Q: What does DFT (PBE) give for trigonal ordered Mg<sub>0.25</sub>Cd<sub>0.75</sub>O (P3m1, #156) (uniaxial strain ε = +1% along [0001])?
A: The calculated electronic band gap is 0.2 eV.